First-principles data

We ran non-SCC DFTB (tight binding) on β-trisilicon tetranitride (-0.8% (10-10) biaxial strain) and found that its total energy per atom referenced to zero strain is 2.083 meV atom⁻¹ and its avg. in-plane stress (+ = tension) is -4.008 GPa.
When ordered Sn0.125Ge0.875 (space group P3m1, #156) (-1.5% (0001) biaxial strain) is calculated with SevenNet-0 (machine-learned potential), the total energy per atom referenced to zero strain is 1.952 meV atom⁻¹ and the avg. in-plane stress (+ = tension) is -0.828 GPa.
When W4Se7Te (space group Pm) (-1.6% biaxial strain in the (001) plane) is calculated with PBE+D3(BJ), the total energy per atom referenced to zero strain is 7.606 meV atom⁻¹ and the avg. in-plane stress (+ = tension) is -3.761 GPa.
We ran MACE-MPA-0 (machine-learned potential) on Sr2ZrRuO6 (space group I4/m) (-2% biaxial strain in the (001) plane) and found that its total energy per atom referenced to zero strain is 8.791 meV atom⁻¹ and its avg. in-plane stress (+ = tension) is -5.316 GPa.
We ran PET-OMat-S (machine-learned potential) on TaNb3As2P2 (space group Cm) (-2% biaxial strain in the (001) plane) and found that its total energy per atom referenced to zero strain is 11.08 meV atom⁻¹ and its avg. in-plane stress (+ = tension) is -5.381 GPa.
When an isolated sheet of cuprous iodide (uniaxial strain of -3% in the sheet plane, transverse to the shortest primitive vector) is calculated with PBE, the total energy per atom referenced to zero strain is 3.684 meV atom⁻¹ and the σ_2D (uniaxial, tensile positive) is -1.002 N/m.
We ran rev-vdW-DF2 on SnTl2Te3 (space group C2/m, #12) (-2.4% (001) biaxial strain) and found that its total energy per atom referenced to zero strain is 6.134 meV atom⁻¹ and its avg. in-plane stress (+ = tension) is -1.163 GPa.
We ran PBEsol on ordered Sn0.875Si0.125 (space group P3m1, #156) (-1.5% (0001) biaxial strain) and found that its total energy per atom referenced to zero strain is 4.835 meV atom⁻¹ and its avg. in-plane stress (+ = tension) is -1.554 GPa.
We ran PET-OMat-S (machine-learned potential) on orthorhombic Mn2Ca3O7 (space group Cmc2_1, #36) (-1.5% uniaxial deformation along [001]) and found that its total energy per atom referenced to zero strain is 1.188 meV atom⁻¹ and its σ (uniaxial, tension positive) is -2.198 GPa.
We ran PBE on ordered Hf0.5Zr0.5SiO4 (space group I-4m2, #119) (applied [110]–[001] shear of +6.75%) and found that its total energy per atom referenced to zero strain is 16.31 meV atom⁻¹ and its shear component of the stress tensor is 6.899 GPa.
When β-Cu2HgI4 (space group I-42m) (+1.2% uniaxial strain along [110]) is calculated with PET-MAD-S 1.6+D3(BJ) (machine-learned potential), the total energy per atom referenced to zero strain is 0.521 meV atom⁻¹ and the σ (uniaxial, tension positive) is 0.419 GPa.
We ran r²SCAN on silver(I) selenide (space group Fm-3m, #225) (+2.4% (001) biaxial strain) and found that its total energy per atom referenced to zero strain is 0.967 meV atom⁻¹ and its avg. in-plane stress (+ = tension) is 0.424 GPa.
When wurtzite aluminium antimonide (space group P6_3mc, #186) (+0.5% (0001) biaxial strain) is calculated with SevenNet-l3i5 (machine-learned potential), the total energy per atom referenced to zero strain is 0.374 meV atom⁻¹ and the avg. in-plane stress (+ = tension) is 0.404 GPa.
When Si7Ge4Sn3 (space group Cm, #8) (+1.2% (010) biaxial strain) is calculated with PBE, the total energy per atom referenced to zero strain is 3.065 meV atom⁻¹ and the avg. in-plane stress (+ = tension) is 1.719 GPa.
We ran PBE on Si2CGe (space group R3m, #160) (-1.6% (0001) biaxial strain) (remark: doubtful) and found that its total energy per atom referenced to zero strain is 0.995 meV atom⁻¹.
When Ti2CN (space group R-3m, #166) (+3% uniaxial deformation along [1-100]) is calculated with GFN1-xTB (tight binding), the total energy per atom referenced to zero strain is 8.493 meV atom⁻¹ and the σ (uniaxial, tension positive) is 8.885 GPa.
When NiO2 (space group Fd-3m) (-3% biaxial strain in the (001) plane) is calculated with PBE, the total energy per atom referenced to zero strain is 9.980 meV atom⁻¹ and the avg. in-plane stress (+ = tension) is -4.906 GPa.
We ran LDA on Cd4Hg2STe5 (space group P3m1) (+2% uniaxial strain along [0001]) and found that its total energy per atom referenced to zero strain is 2.323 meV atom⁻¹ and its σ (uniaxial, tension positive) is 1.175 GPa.
We ran PW91 on BaPI (space group Cc, #9) (+2.4% (010) biaxial strain) and found that its total energy per atom referenced to zero strain is 5.674 meV atom⁻¹ and its avg. in-plane stress (+ = tension) is 1.007 GPa.
We ran PET-MAD-S 1.6 (machine-learned potential) on Al2ScInO6 (space group P2_1/c, #14) (-1% (001) biaxial strain) and found that its total energy per atom referenced to zero strain is 1.998 meV atom⁻¹ and its avg. in-plane stress (+ = tension) is -3.034 GPa.
We ran PBE+D3(BJ) on WTiS3Se (space group P3m1, #156) (+1.5% (0001) biaxial strain) and found that its total energy per atom referenced to zero strain is 5.648 meV atom⁻¹ and its avg. in-plane stress (+ = tension) is 3.338 GPa.
We ran PET-OMat-S (machine-learned potential) on HfZrN (space group Cmmm) (+2% uniaxial strain along [010]) and found that its total energy per atom referenced to zero strain is 4.333 meV atom⁻¹ and its σ (uniaxial, tension positive) is 4.401 GPa.
When Ti4Al2CN (space group P-3m1) (-1% biaxial strain in the (0001) plane) is calculated with SevenNet-0 (machine-learned potential), the total energy per atom referenced to zero strain is 2.058 meV atom⁻¹ and the avg. in-plane stress (+ = tension) is -2.453 GPa.
We ran PBE on HfTiO4 (space group P21212) (-3% biaxial strain in the (001) plane, other dimensions held) (remark: doubtful) and found that its total energy per atom referenced to zero strain is 33.30 meV atom⁻¹.
We ran PET-OMAD-S (machine-learned potential) on Mo3Ti3C4Si2 (space group P3m1, #156) (under biaxial strain of +1.6% in the (0001) plane, other dimensions fixed) and found that its total energy per atom referenced to zero strain is 7.915 meV atom⁻¹ and its avg. in-plane stress (+ = tension) is 6.544 GPa.
When SnHfSrBaO6 (space group F-43m, #216) (+0.75% uniaxial deformation along [110]) is calculated with PET-OMat-S (machine-learned potential), the total energy per atom referenced to zero strain is 0.567 meV atom⁻¹ and the σ (uniaxial, tension positive) is 1.662 GPa.
When CaMnF4 (space group I4/mcm) (+2.4% biaxial strain in the (001) plane, other dimensions held) is calculated with SevenNet-l3i5 (machine-learned potential), the total energy per atom referenced to zero strain is 7.250 meV atom⁻¹ and the avg. in-plane stress (+ = tension) is 3.453 GPa.
When NiCo2FeB4 (space group Pm, #6) (under biaxial strain of -4.5% in the (100) plane, other dimensions fixed) is calculated with MACE-MPA-0 (machine-learned potential), the total energy per atom referenced to zero strain is 66.02 meV atom⁻¹ and the avg. in-plane stress (+ = tension) is -33.68 GPa.
When EuGeN2 (space group P3m1, #156) (+1% (0001) biaxial strain) is calculated with PET-OMat-S (machine-learned potential), the total energy per atom referenced to zero strain is 0.781 meV atom⁻¹ and the avg. in-plane stress (+ = tension) is 0.755 GPa.
When ZrGeSi2O8 (space group P2/m, #10) (-1% (100) biaxial strain) is calculated with rigid-ion Morse (force field), the total energy per atom referenced to zero strain is 2.790 meV atom⁻¹ and the avg. in-plane stress (+ = tension) is -4.682 GPa.
When Ni3PtCo3W (space group P-4m2, #115) (uniaxially strained by +2% along [110], zero transverse strain) is calculated with EAM (force field), the total energy per atom referenced to zero strain is 4.065 meV atom⁻¹ and the σ (uniaxial, tension positive) is 5.309 GPa.
We ran rev-vdW-DF2 on ordered W0.5Mo0.5Se0.5Te1.5 (space group P3m1, #156) (-1.6% (0001) biaxial strain) and found that its total energy per atom referenced to zero strain is 6.806 meV atom⁻¹ and its avg. in-plane stress (+ = tension) is -2.831 GPa.